{"compound": "Nb2Pt3S6Se4", "space_group": "No. 156", "system": "Cr_Nb (next to 6 S), substitution level 1/6", "method": "rVV10", "remark": "doubtful", "net spin magnetisation per cell [Bohr magnetons]": 1.863}
{"compound": "TiAu2Cu", "space_group": "No. 123", "method": "PBEsol+DMFT", "largest paramagnetic-state d-shell local moment at long times [Bohr magnetons]": 0.461, "instantaneous d-shell moment (maximum over sites) [Bohr magnetons]": 1.681}
{"compound": "Hf2Ta5C7", "space_group": "R-3m", "method": "MACE-MPA-0 (machine-learned potential)", "C44 [GPa]": 246.1, "polycrystalline Poisson's ratio ν (Hill average)": 0.239}
{"compound": "CuInSiTe4", "space_group": "No. 82", "system": "Zn_In, substitution level 1/5", "method": "DFT (LDA)", "ΔE_sub [eV]": 0.25}